Calculated properties

| Crystal | Functional | Remark | Formation energy when neutral (from solid In) [eV] |
|---|---|---|---|
| In adatom on a freestanding 1T-phase PtSe<sub>2</sub> monolayer | HSE06 | a hybrid suits the metal reservoir poorly; not checked against measurements | 0.90 |